Calculated properties

crystal & space group & theory & result \\
\hline
Ba3Hf2O7 & I4/mmm & r2SCAN+rVV10 & density 7.78 g/cm³; energy above the convex hull of competing phases -1 meV atom⁻¹; cohesive energy per atom 6.93 eV atom⁻¹ \\
barium palladium germanide BaPd$_2$Ge & Pnma, #62 & DFT-r2SCAN & density 8.10 g/cm³; energy above the convex hull of competing phases 74 meV atom⁻¹; cohesive energy per atom 4.19 eV atom⁻¹; density of states at the Fermi level 0.45 per eV per atom \\
silver telluride AgTe$_2$ & C2/m, #12 & r2SCAN+rVV10 & density 7.38 g/cm³; energy above the convex hull of competing phases 46 meV atom⁻¹; cohesive energy per atom 2.72 eV atom⁻¹; density of states at the Fermi level 0.44 per eV per atom \\
zinc beryllium sulfide ZnBe$_2$S$_3$ & Fdd2, #43 & DFT-r2SCAN & density 3.11 g/cm³; energy above the convex hull of competing phases 19 meV atom⁻¹; cohesive energy per atom 4.11 eV atom⁻¹ \\